Calculated properties

PET-OMat-S (machine-learned potential) run on Hf₂ZrCN₂ in I4mm finished: lowest optical phonon at the zone centre (negative if imaginary) = 128.8 cm⁻¹
PET-OMat-S (machine-learned potential) run on Pt₈Pd in I4/mmm finished: lowest optical phonon at the zone centre (negative if imaginary) = 93.61 cm⁻¹